Computed values

When tetragonal Au3Ir2 (P4/nmm) is calculated with PBEsol, the calculated density is 20.55 g/cm³ and the DOS(E_F) is 0.54 per eV per atom.

We ran r²SCAN on hexagonal Ni3Fe3MgP4 (P-6m2) and found that its calculated density is 6.24 g/cm³, its energy relative to competing phases is 16 meV per atom, its cohesion energy is 4.42 eV atom⁻¹ and its DOS(E_F) is 0.57 per eV per atom.

We ran r2SCAN+U on monoclinic ZrNi2O4 (P2_1/c) and found that its calculated density is 5.96 g/cm³ and its energy relative to competing phases is 53 meV per atom.

When monoclinic TiGa2ZnO6 (C2/m) is calculated with r²SCAN, the calculated density is 5.55 g/cm³, the energy relative to competing phases is 69 meV per atom and the cohesion energy is 5.23 eV atom⁻¹.

We ran r2SCAN+U on Zn11Fe2O14 (R3m) and found that its calculated density is 5.60 g/cm³ and its energy relative to competing phases is 28 meV per atom.

We ran r2SCAN+rVV10 on monoclinic RhC2O5 (P2_1/c) and found that its calculated density is 3.61 g/cm³, its energy relative to competing phases is 88 meV per atom and its cohesion energy is 5.58 eV atom⁻¹.

We ran r2SCAN+rVV10 on Ga2Sn2O3 (P63/mmc) and found that its calculated density is 6.41 g/cm³, its energy relative to competing phases is 287 meV per atom, its cohesion energy is 4.32 eV atom⁻¹ and its DOS(E_F) is 0.20 per eV per atom.

When orthorhombic RuFeO4 (Cmmm) is calculated with r²SCAN, the calculated density is 5.91 g/cm³, the energy relative to competing phases is -11 meV per atom and the cohesion energy is 5.06 eV atom⁻¹.

When rhombohedral BiTeS2 (R3m) (no spin) is calculated with r2SCAN+rVV10, the calculated density is 6.11 g/cm³ and the cohesion energy is 3.03 eV atom⁻¹.

We ran r²SCAN on rhombohedral InBe2Si2N5 (R-3m) and found that its calculated density is 4.56 g/cm³, its energy relative to competing phases is 416 meV per atom and its cohesion energy is 5.05 eV atom⁻¹.

We ran r²SCAN on ScIn3O3 (P-3m1) and found that its calculated density is 6.19 g/cm³, its cohesion energy is 4.79 eV atom⁻¹ and its DOS(E_F) is 0.167 per eV per atom.

We ran rev-vdW-DF2 on tetragonal NaK2I2 (P4/nmm) and found that its calculated density is 2.66 g/cm³ and its DOS(E_F) is 0.12 per eV per atom.

We ran r2SCAN+rVV10 on MgTe (Cmc21) and found that its calculated density is 4.11 g/cm³, its energy relative to competing phases is 65 meV per atom and its cohesion energy is 3.12 eV atom⁻¹. In the lab, MgTe (phase not stated) shows a density of 3.86 g/cm³ (hexagonal) and a cohesive energy of 571 kJ/mol, or 2.96 eV per atom (heats of formation).

When In3GaSb4 (I-42m) is calculated with r2SCAN+rVV10, the calculated density is 5.67 g/cm³, the energy relative to competing phases is 5 meV per atom and the cohesion energy is 2.97 eV atom⁻¹.

We ran r²SCAN on Mg3InN3 (P42/nmc) and found that its calculated density is 4.09 g/cm³, its energy relative to competing phases is 71 meV per atom and its cohesion energy is 3.74 eV atom⁻¹.

When orthorhombic NbSnBaN3 (Pna2_1) is calculated with r2SCAN+rVV10, the calculated density is 5.68 g/cm³, the energy relative to competing phases is -21 meV per atom and the cohesion energy is 5.42 eV atom⁻¹.

When triclinic In3BiTe6 (P-1) is calculated with r2SCAN+rVV10, the calculated density is 6.05 g/cm³, the energy relative to competing phases is 13 meV per atom and the cohesion energy is 2.92 eV atom⁻¹.

When rhombohedral BiGaCdSe (R3m) is calculated with r2SCAN+D4, the calculated density is 6.50 g/cm³, the energy relative to competing phases is 18 meV per atom and the DOS(E_F) is 0.01 per eV per atom.

When monoclinic MoB2O6 (P2) is calculated with r²SCAN, the calculated density is 3.17 g/cm³ and the cohesion energy is 6.19 eV atom⁻¹.

When monoclinic Cu5Si2S (P2_1/m) is calculated with r²SCAN, the calculated density is 6.00 g/cm³, the energy relative to competing phases is 75 meV per atom, the cohesion energy is 4.10 eV atom⁻¹ and the DOS(E_F) is 0.24 per eV per atom.

When orthorhombic Fe12BiO19 (Cmcm) is calculated with r2SCAN+U, the calculated density is 5.62 g/cm³ and the energy relative to competing phases is 26 meV per atom.

We ran r²SCAN on orthorhombic Co4GeSi (Pmn2_1) and found that its calculated density is 8.54 g/cm³, its energy relative to competing phases is 53 meV per atom, its cohesion energy is 4.72 eV atom⁻¹ and its DOS(E_F) is 0.49 per eV per atom.

When monoclinic V2NiCl6 (C2/m) is calculated with r2SCAN+U, the calculated density is 3.08 g/cm³ and the energy relative to competing phases is 3 meV per atom.

When Nb5B3 (Cmmm) is calculated with r²SCAN, the calculated density is 7.81 g/cm³, the energy relative to competing phases is 45 meV per atom, the cohesion energy is 6.97 eV atom⁻¹ and the DOS(E_F) is 0.35 per eV per atom.

When tetragonal Fe6YCa2As6 (I4/mmm) is calculated with r²SCAN, the calculated density is 5.82 g/cm³, the energy relative to competing phases is 64 meV per atom, the cohesion energy is 4.15 eV atom⁻¹ and the DOS(E_F) is 0.26 per eV per atom.

When monoclinic MoGa2O5 (P2_1/c) is calculated with r²SCAN, the calculated density is 6.49 g/cm³, the energy relative to competing phases is 34 meV per atom, the cohesion energy is 5.25 eV atom⁻¹ and the DOS(E_F) is 0.07 per eV per atom.

We ran r²SCAN on tetragonal Be9Co2Ge (P-4m2) and found that its calculated density is 4.51 g/cm³, its energy relative to competing phases is 16 meV per atom, its cohesion energy is 4.10 eV atom⁻¹ and its DOS(E_F) is 0.06 per eV per atom.

We ran r²SCAN on monoclinic GaVSi2 (C2) and found that its calculated density is 5.13 g/cm³, its energy relative to competing phases is 34 meV per atom, its cohesion energy is 4.53 eV atom⁻¹ and its DOS(E_F) is 0.42 per eV per atom.

When Fe2VO4 (Imma) is calculated with r2SCAN+U, the calculated density is 4.95 g/cm³.

We ran r²SCAN on triclinic Tl2Sb2SeS3 (P-1) and found that its calculated density is 5.78 g/cm³, its energy relative to competing phases is 21 meV per atom and its cohesion energy is 2.96 eV atom⁻¹.

We ran r2SCAN+U+rVV10 on monoclinic FeCoHoCl7 (C2) and found that its calculated density is 3.92 g/cm³ and its energy relative to competing phases is 4 meV per atom.

When tetragonal CaCl2F8 (P4/mcc) is calculated with r²SCAN, the calculated density is 2.53 g/cm³, the energy relative to competing phases is 44 meV per atom and the cohesion energy is 2.67 eV atom⁻¹.